Simulation summary

- LiInTeSe in I2<sub>1</sub>2<sub>1</sub>2<sub>1</sub>: r2SCAN+rVV10 net moment 0.00 μB/atom
- Tb4Ir7Ge6 in Im-3m: r²SCAN (remark: 4f moments left out) net moment 0.00 μB/atom
- RbScS<sub>2</sub> in P6<sub>3</sub>/mmc: r²SCAN net moment 0.00 μB/atom
- Ba2Si3O8 in P21: r²SCAN net moment 0.00 μB/atom